First-principles data

| formula | symmetry | case | method | remark | result |
|---|---|---|---|---|---|
| SrRu2Ga5 | #71 | applied [010]–[100] shear of +3% | r2SCAN | - | mean distance to the nearest neighbour 2.558 Å; shortest distance from Sr to its first shell of neighbours 3.293 Å; longest distance from Sr to its first shell of neighbours 3.981 Å |
| BaSrMgGa2As4 | #8 | - | mBEEF | doubtful: it includes the strain energy of another functional's geometry | energy of formation -0.79 eV per atom |